crystal & space group & case & measured & functional & remark & enthalpy of formation [eV per atom] \\
\hline
CdZnCl2Br2 & Cm & sheet, 1 layer & - & PET-OMAD-S+D3(BJ) (machine-learned potential) & - & -1.0 \\
tribarium silicate & I4/mcm & - & - & SevenNet-l3i5 (machine-learned potential) & - & -2.9 \\
Sn$_3$Hf$_3$S$_6$Te$_5$Se & P31m & - & - & PBE & doubtful: it includes the strain energy of another functional's geometry & -0.7 \\
CoNi$_2$Al$_3$ & P-3m1 & - & - & PBEsol & - & -0.6 \\
platinum disulfide & P-3m1 & - & formation enthalpy -108.8 kJ/mol & rSCAN & doubtful: it includes the strain energy of another functional's geometry & -0.4 \\
La$_8$Sn$_5$Pb & I-4 & - & - & PBEsol & - & -0.8 \\
Ge$_5$SiN$_8$ & I-4 & - & - & MACE-MPA-0 (machine-learned potential) & - & -0.2 \\
In$_2$ScAlN$_4$ & Cm & - & - & PET-OMat-S+D3(BJ) (machine-learned potential) & - & -0.8 \\